Simulation summary

At the r2SCAN+rVV10 level, the reaction O-H* + RuO4 → O-RuO3(OH)* on amorphous HfO2 with 6.7 OH per nm² (1.19 nm² cell) (remark: not checked against measurements; one patch of a glass that a learned potential made) shows a final-state energy with products adsorbed, relative to reactants at infinite separation of -0.08 eV.